| Compound | Space group | Method | Result |
|---|---|---|---|
| Mn₅Co | Cmmm | r²SCAN | plasma frequency ωp 3.62 eV; square root of the mean-square Fermi velocity 3.26 ×10⁵ m/s; bulk resistivity × electron mean free path 13.6 ×10⁻¹⁶ Ω m²; minimum unscreened plasma frequency 2.61 eV; ħω_p (max) 4.15 eV; resistivity × MFP along the best axis 10.6 ×10⁻¹⁶ Ω m² |
| Ca4IrPd | C2/c | r²SCAN | plasma frequency ωp 2.70 eV; square root of the mean-square Fermi velocity 4.34 ×10⁵ m/s; bulk resistivity × electron mean free path 31.0 ×10⁻¹⁶ Ω m²; minimum unscreened plasma frequency 2.12 eV; ħω_p (max) 3.52 eV; resistivity × MFP along the best axis 19.9 ×10⁻¹⁶ Ω m² |
| Y2InSn3 | Cmmm | r²SCAN | plasma frequency ωp 5.08 eV; square root of the mean-square Fermi velocity 7.77 ×10⁵ m/s; bulk resistivity × electron mean free path 16.0 ×10⁻¹⁶ Ω m²; minimum unscreened plasma frequency 4.65 eV; ħω_p (max) 5.64 eV; resistivity × MFP along the best axis 13.0 ×10⁻¹⁶ Ω m² |
| IrSi₄P₄ | P1 | r²SCAN | plasma frequency ωp 3.03 eV; square root of the mean-square Fermi velocity 3.96 ×10⁵ m/s; bulk resistivity × electron mean free path 23.5 ×10⁻¹⁶ Ω m²; minimum unscreened plasma frequency 2.22 eV; ħω_p (max) 3.77 eV; resistivity × MFP along the best axis 17.7 ×10⁻¹⁶ Ω m² |
| BaNi₅InP₂ | P4/mmm | r²SCAN | plasma frequency ωp 4.20 eV; square root of the mean-square Fermi velocity 4.31 ×10⁵ m/s; bulk resistivity × electron mean free path 12.6 ×10⁻¹⁶ Ω m²; minimum unscreened plasma frequency 2.50 eV; ħω_p (max) 4.83 eV; resistivity × MFP along the best axis 9.42 ×10⁻¹⁶ Ω m² |
| La6CP2S3 | C2/m | r2SCAN+rVV10 | plasma frequency ωp 3.52 eV; square root of the mean-square Fermi velocity 6.30 ×10⁵ m/s; bulk resistivity × electron mean free path 25.9 ×10⁻¹⁶ Ω m²; minimum unscreened plasma frequency 3.38 eV; ħω_p (max) 3.63 eV; resistivity × MFP along the best axis 23.6 ×10⁻¹⁶ Ω m² |
| Ca₂Ni₂Ga | Immm | r²SCAN | plasma frequency ωp 3.99 eV; square root of the mean-square Fermi velocity 5.03 ×10⁵ m/s; bulk resistivity × electron mean free path 17.1 ×10⁻¹⁶ Ω m²; minimum unscreened plasma frequency 2.32 eV; ħω_p (max) 5.82 eV; resistivity × MFP along the best axis 8.97 ×10⁻¹⁶ Ω m² |
| HfZrCO | R3m | r²SCAN | plasma frequency ωp 5.72 eV; square root of the mean-square Fermi velocity 7.91 ×10⁵ m/s; bulk resistivity × electron mean free path 12.9 ×10⁻¹⁶ Ω m²; minimum unscreened plasma frequency 3.38 eV; ħω_p (max) 6.59 eV; resistivity × MFP along the best axis 9.95 ×10⁻¹⁶ Ω m² |
| PdAu₅Zn₈ | I4̄ | r²SCAN | plasma frequency ωp 6.39 eV; square root of the mean-square Fermi velocity 9.44 ×10⁵ m/s; bulk resistivity × electron mean free path 12.0 ×10⁻¹⁶ Ω m²; minimum unscreened plasma frequency 6.05 eV; ħω_p (max) 6.55 eV; resistivity × MFP along the best axis 11.5 ×10⁻¹⁶ Ω m² |
| NdMn4Al8 | I4/mmm | r²SCAN | plasma frequency ωp 2.50 eV; square root of the mean-square Fermi velocity 3.46 ×10⁵ m/s; bulk resistivity × electron mean free path 28.7 ×10⁻¹⁶ Ω m²; minimum unscreened plasma frequency 2.31 eV; ħω_p (max) 2.84 eV; resistivity × MFP along the best axis 22.1 ×10⁻¹⁶ Ω m² |
| Sc4Sn3 | I-43d | r²SCAN | plasma frequency ωp 0.70 eV; square root of the mean-square Fermi velocity 1.74 ×10⁵ m/s; bulk resistivity × electron mean free path 223 ×10⁻¹⁶ Ω m² |
| Cu5Al | Cmmm | r²SCAN | plasma frequency ωp 8.21 eV; square root of the mean-square Fermi velocity 10.4 ×10⁵ m/s; bulk resistivity × electron mean free path 7.78 ×10⁻¹⁶ Ω m²; minimum unscreened plasma frequency 7.82 eV; ħω_p (max) 8.52 eV; resistivity × MFP along the best axis 7.17 ×10⁻¹⁶ Ω m² |
| VNi₂Pt₂ | C2/m | r²SCAN | plasma frequency ωp 3.65 eV; square root of the mean-square Fermi velocity 2.53 ×10⁵ m/s; bulk resistivity × electron mean free path 10.8 ×10⁻¹⁶ Ω m²; minimum unscreened plasma frequency 3.25 eV; ħω_p (max) 3.86 eV; resistivity × MFP along the best axis 9.76 ×10⁻¹⁶ Ω m² |
| SrAgMnCl₆ | P3̄1c | r2SCAN+U+rVV10 | plasma frequency ωp 1.27 eV; square root of the mean-square Fermi velocity 2.62 ×10⁵ m/s; bulk resistivity × electron mean free path 85.6 ×10⁻¹⁶ Ω m²; minimum unscreened plasma frequency 1.07 eV; ħω_p (max) 1.60 eV; resistivity × MFP along the best axis 58.4 ×10⁻¹⁶ Ω m² |
| YRhSb | P-62m | r²SCAN | plasma frequency ωp 2.35 eV; square root of the mean-square Fermi velocity 2.78 ×10⁵ m/s; bulk resistivity × electron mean free path 28.9 ×10⁻¹⁶ Ω m²; minimum unscreened plasma frequency 1.98 eV; ħω_p (max) 2.95 eV; resistivity × MFP along the best axis 20.3 ×10⁻¹⁶ Ω m² |
| SrMgRhGe2 | I-4m2 | r²SCAN | plasma frequency ωp 3.97 eV; square root of the mean-square Fermi velocity 4.34 ×10⁵ m/s; bulk resistivity × electron mean free path 14.8 ×10⁻¹⁶ Ω m²; minimum unscreened plasma frequency 3.95 eV; ħω_p (max) 4.02 eV; resistivity × MFP along the best axis 14.2 ×10⁻¹⁶ Ω m² |